Calculated properties

r2SCAN meta-GGA predicts that W2CSi (R-3m) (at 1.5 GPa) has an a-axis length of 2.896 Å, a c lattice constant of 20.70 Å, a mass per unit volume of 13.51 g/cm³, a mean nearest-neighbour (NN) spacing of 2.277 Å, a minimum distance from Si to its nearest neighbors of 2.701 Å and a maximum first-shell Si–neighbour separation r_max of 2.896 Å. PET-OMAD-S (machine-learned potential) gives trigonal MgCd2Te3 (No. 156) a cell volume per atom of 33.9 Å^3/atom. r²SCAN+D3(BJ)-ATM predicts that cubic Sr2HfGeO6 (No. 225) has an average electron effective mass of 0.89 m_e. r2SCAN meta-GGA gives monoclinic ordered Sc0.5In0.5N (No. 8) (uniaxially strained by -1.5% along [010]) a theoretical minimum direct energy gap of 1.807 eV. r2SCAN meta-GGA gives BaSc2ZrO6 (R32) an average electron effective mass of 0.74 m_e. DFT (PBEsol) predicts that tetragonal ordered ZnS0.5Se0.5 (No. 115) has a cell volume per atom of 20.8 Å^3/atom. DFT (PBE) predicts that tetragonal Ca5Ni2Ag (No. 140) has a magnetic moment per atom of 0.00 μB per atom. DFT (PBEsol) gives β-NaFeO2-type MgSiN2 a ΔE_f of -1.28 eV/atom.